Crystal & Symmetry & Case & Theory & Remark & Result \\
\hline
V_O defect in the interface region of Al2O3 on Al0.25Ga0.75N(0001) & - & 3.2 Å into amorphous Al2O3 from interface 2 (N face, (000-1), of Al0.25Ga0.75N), site bonded to 3 Al & TASK & one site in one model; the same calculation in HSE06 missed its lab check & energy of the +1/0 transition level relative to the valence-band edge of Al0.25Ga0.75N 3.22 eV \\
MoSi2 & I4/mmm & substrate-free layer, 0.78 nm thick, parallel to the (001) plane, slab of 6 atomic layers cleaved to leave Si 1.29 Å above the underlying Mo plane on each face, upper face carrying an ordered array of 9.7 O adatoms per nm² & PBEsol on rescaled r2SCAN geometries & this method missed its lab check on elements' work functions; partly reconstructed from the ideal cut & work function Φ averaged over both faces 4.78 eV \\
F substituting for one Co atom at a depth of 3.8 Å in Co/Si-terminated CoSi2(110) & - & F does not stay on-site when relaxed & rev-vdW-DF2 & - & height h of F above the top atoms of the bare surface -2.65 Å; displacement Δr of F from its nominal lattice site 1.15 Å; minimum F–Si interatomic distance 1.86 Å; atoms-in-molecules (AIM) charge of fluorine -0.98 e; largest host-lattice atomic displacement u_max 0.42 Å \\
reaction Al(C2H5)(Cp)* → Al(C2H5)* + (Cp)* on Al/Ni-terminated NiAl(110) & - & - & harmonic transition-state theory on r2SCAN+rVV10//rev-vdW-DF2 & the same calculation in rev-vdW-DF2 missed its lab check on barriers; no saddle was found on the path & log10 of the forward rate constant in s⁻¹ at 200 °C 11.1; log10 of the forward rate constant in s⁻¹ at 300 °C 11.5; log10 of the forward rate constant in s⁻¹ at 400 °C 11.7; log10 k_b (s⁻¹ per site, unit coverages) at 300 °C 9.3 \\
vacancy-compensated Sc-doped Pca2₁ ZrO2, Sc on 6.25% of cation sites and vacancies on 1.56% of O sites & - & on a (001) polar-phase template at 0% epitaxial strain, in its own energetically favored orientation, one Zr30Sc2O63 quasirandom configuration & PBEsol & not checked against measurements & relative energy with respect to the ferroelectric Pca2_1 film 0.0 meV per formula unit \\
surface reaction SiHCl3* → SiCl3* + H* on the Si-terminated PtSi(011) surface (axes b < a < c) & - & - & harmonic transition-state theory on rev-vdW-DF2 & this method missed its lab check on barriers & log10 of the forward rate constant in s⁻¹ at 200 °C 9.5; log10 of the forward rate constant in s⁻¹ at 300 °C 9.9; log10 of the forward rate constant in s⁻¹ at 400 °C 10.2; log10 k_b (s⁻¹ per site, unit coverages) at 300 °C -1.3; log₁₀ of the surface reaction probability per collision from the gas phase at 300 °C -3.1 \\
free-standing (101) slab of polar orthorhombic (Pca21) HfO2 with 8 cation layers & - & P ∥ c, 3 H2O(ads) per face and 1 H⁺ transferred (+ face → − face) per 36 Å² cell & r2SCAN+rVV10 & not checked against measurements; some molecules are loosely bound and turn easily; sensitive to the arrangement of H & vacuum level step across the film (positive-polarization side minus negative-polarization side) 0.99 eV; ionization potential change ΔI compared with the bare slab (bulk valence band top to vacuum level, both faces averaged) -0.41 eV \\
neutral Zn atom interacting with a neutral Ga atom in vacuum & - & lowest electronic state obtained, classical binary collision, repulsive part of the potential only, energy in the centre-of-mass frame & scalar-relativistic ωB97M-V & not checked against measurements & transport cross-section σ_tr at E = 100 eV 3.64 Å²; transport cross-section σ_tr at E = 300 eV 2.32 Å²; transport cross-section σ_tr at E = 1000 eV 1.25 Å²; transport cross-section σ_tr at E = 3000 eV 0.631 Å² \\
amorphous InGaZnO4 surface with an OH density of 6.9 nm⁻² & - & reaction HfCl4 → HfCl3* + Cl*, at a gas pressure of 10 Pa, in a 1.16 nm² simulation cell & transition-state theory on rev-vdW-DF2//r2SCAN+rVV10 & this method missed its lab check on sticking probabilities; a lower path may exist; an unconfirmed saddle; includes a rearrangement of the surface; one patch of a glass that a learned potential made; other bonds change too; the adsorbed molecule has a nearly broken bond; the slab has a lower form; with estimated vibrations & E_a(from adsorbed state, 250 °C) in the Arrhenius rate law 1.25 eV; log10(k/s⁻¹) from the adsorbed state at 250 °C 0.7; lg(r_f / s⁻¹) per site, reverse reaction excluded, T = 250 °C 0.7 \\
S-substitutional C in freestanding ML 2H-WS2 & - & - & HSE06 & - & stable defect charge q (E_F = midgap) 0.00 e; highest accessible stable charge state q 0.00 e; most negative stable charge state -1 e \\
elementary step N2H4* → NH2NH* + H* on CH2CHCH2-covered Rh(111) with 2.0 preadsorbed CH2CHCH2 per nm² & - & surface cell area 1.01 nm² & harmonic transition-state theory on rev-vdW-DF2 & this method missed its lab check on clean surfaces' barriers; any barrier to entering the layer is left out & log10 of the reactive sticking probability at 300 °C, assuming no blocking by the layer 0.0 \\
SiO2/4H-SiC (polar faces, model 3) & - & Si atom (bonded to 3 O at 1.66 to 1.76 Å and 2 C at 2.02 to 2.12 Å; bonded to the added C; 1.2 Å into the amorphous SiO2 from the interface at the C face (000-1) of 4H-SiC) at interstitial C (charge 0; 0.4 Å into the amorphous SiO2 from the interface at the C face (000-1) of 4H-SiC) in a stack & HSE06 ΔSCF & atoms' shifts narrowly missed their lab check; one small model of the interface; a lower structure may be missing; the frozen core made Si's shifts 12% too large in test molecules; includes this model's interface dipole; not converged with the cell's size & E_B(Si 2p) − ⟨E_B⟩(Si 2p inside defect-free 4H-SiC) 1.76 eV \\
Si dangling bond back-bonded to two Si atoms and one O atom near the interface of the HfO2/nitrided SiO2/Si(001) stack & - & 0.4 Å into the silicon from its lower (001) interface with SiO2 (interface 4) & HISS & one site in one model; the same calculation in HSE06 failed its lab check & energy of the +1/0 charge transition level above the valence-band maximum of silicon 0.34 eV \\
Lu5Ge3 & P63/mcm & structure optimized with r2SCAN & PBEsol + Boltzmann transport with a constant mean free path & not checked against measurements & transverse orbital magnetoresistance Δρ/ρ at Bλ = 100 T nm (averaged over three axes) 2.1 %; transverse orbital magnetoresistance Δρ/ρ at Bλ = 1000 T nm (averaged over three axes) 41 %; longitudinal orbital MR (three-axis average, field × mean free path = 100 T nm) 0.88 %; longitudinal orbital MR (three-axis average, field × mean free path = 1000 T nm) 13 % \\
removal of one fluorine atom from an isolated CF3CH2CF3 molecule to leave CF3CH2CF2 & - & parent molecule: 1,1,1,3,3,3-hexafluoropropane & CCSD(T)//ωB97X-D3(BJ) & not checked against measurements & dissociation energy at 0 K 5.38 eV \\
zinc-blende GaP & F-43m & substitutional As impurity at the Ga site (As_Ga) & DD-RSH-CAM & - & (2+/+) double donor level above the valence band 0.80 eV; (2+/+) double donor level below the conduction band 1.51 eV; (+/0) donor level above the valence band 1.21 eV; (+/0) donor level below the conduction band 1.10 eV; (0/−) acceptor level above the valence band 2.19 eV; (0/−) acceptor level below the conduction band 0.12 eV \\
the gas-phase dissociation V(vinyl)Cl3 → V(vinyl)Cl2 + Cl & - & - & ωB97M-V//ωB97X-D3(BJ) & not checked against measurements; unsure, as CCSD(T) disagrees & dissociation energy at 0 K 3.02 eV \\
bare Cu(111) slab & - & reaction HfCp(NMe2)3 → Hf(C5H5)(NMe2)2* + NMe2* (HfCp(NMe2)3 = (cyclopentadienyl)tris(dimethylamido)hafnium) at a full inhibitor layer of 1-octanethiol (bound by OctSH → C8H17S* + ½ H2; 6.1 per nm²), less one molecule per cell,, at a gas pressure of 10 Pa, in a 1.48 nm² simulation cell & transition-state theory on rev-vdW-DF2//r2SCAN+rVV10 & not checked against measurements; a lower path may exist; a surface atom is drawn up, over an unknown barrier; an inhibitor lifts off the surface, over an unknown barrier; from a constrained structure, not a true saddle; includes a rearrangement of the surface; the inhibitors move aside, over an unknown barrier; with estimated vibrations & log10(k/s⁻¹) from the adsorbed state at 250 °C -58.9 \\
gaseous Ge(SiH3) & - & name: (silyl)germanium & PBE0-D3(BJ)//ωB97X-D3(BJ) & not checked against measurements & vertical ionization potential 7.66 eV; adiabatic ionization energy (AIE) 7.56 eV; vertical electron affinity 1.56 eV; adiabatic EA 1.69 eV; VDE (anion) 1.76 eV \\
isolated slab with 8 metal-atom layers built from bulk non-polar Pbcn ZrO2 in the (101) orientation & - & indices for (a, b, c) = (5.0, 5.6, 5.2) Å, 3 H2O(ads) per 41 Å² on each side & PBEsol on r2SCAN+rVV10 geometries & the same calculation in r2SCAN+rVV10 missed its lab check; the Pbcn crystal isn't quite a minimum; rough, as the bare film leaves this phase & mean H2O uptake energy per molecule, relative to the adsorbate-free film (negative if downhill) -0.989 eV \\
reconstructed hydroxylated hexagonal La2O3(0001) (OH-terminated) with 7.5 OH/nm² replaced by Cl & - & 1.20 nm² surface cell & r2SCAN+rVV10 & a rebuilt layer, which a real surface needn't reach & HOMO level of the slab's upper half relative to vacuum -7.56 eV; LUMO level of the upper half of the slab relative to vacuum -3.70 eV \\
Ga2O3 in the amorphous phase & - & O atom (bonded to 4 Ga; to 3 Ga without the defect; 3.78 Å from the defect) at interstitial H (charge -1; as a hydroxyl; nearest metals Ga at 2.2 Å, Ga at 2.7 Å, Ga at 3.0 Å, Ga at 3.2 Å and Ga at 3.3 Å) & LAK on r2SCAN geometries & such values missed their lab check; a learned potential made the glass; metals trap two of the electrons, and in HSE06 such forms are almost never as stable as charge +1; includes a lasting rearrangement of the glass & C_Q(¹⁷O) 3.81 MHz \\
the gas-phase dissociative electron attachment e⁻ + Bi(OtBu) → Bi⁻ + OtBu & - & - & ωB97M-V//ωB97X-D3(BJ) & not checked against measurements & reaction threshold energy from thermochemistry at 0 K 1.17 eV \\
amorphous Ta2O5 surface with an OH density of 4.7 nm⁻² & - & reaction O-H* + Ru(tmm)(CO)3 → O-Ru(CO)3(tmm·H)* (Ru(tmm)(CO)3 = tricarbonyl(trimethylenemethane)ruthenium) at a full inhibitor layer of (dimethylamino)trimethylsilane (bound by SiMe3(NMe2) + H* → SiC3H9* + C2H7N; 3.9 per nm²), less one molecule per cell,, at a gas pressure of 10 Pa, in a 1.27 nm² simulation cell & transition-state theory on ωB97M-V//r2SCAN+rVV10 & not checked against measurements; one patch of a glass that a learned potential made; the slab has a lower form; with estimated vibrations & log10(k/s⁻¹) from the adsorbed state at 250 °C -3.0 \\